HSE06 predicts that interstitial Ta in α-AlF3 (space group R-3c) (remark: a lower state may be missing; this method missed its lab check) has a highest stable charge state of 5 e and a lowest stable charge state of -2 e.